Simulation summary

We ran r²SCAN+rVV10 on Pm-3m VRh3(110) on F-43m CdTe(110) and found that its shortest distance across the interface is 2.60 angstrom and its interface dipole potential is -0.306 eV. We ran r²SCAN+rVV10 on tetragonal Fe2B(101) grown on rhombohedral RbErS2(10-11) and found that its shortest distance across the interface is 2.39 angstrom and its interface dipole potential is 1.94 eV. We ran HSE06 with r²SCAN's spin-orbit shift on a vertical SnO/ZrNI heterostructure of monolayers and found that its theoretical band gap of ZrNI is 1.17 eV and its theoretical band gap of SnO is 3.96 eV. When hexagonal Nb3S4(10-10) grown on cubic TaN(100) is calculated with r²SCAN+rVV10, the work of separation per unit area is 1.82 J m⁻², the shortest distance across the interface is 2.17 angstrom and the contact potential is 0.516 eV.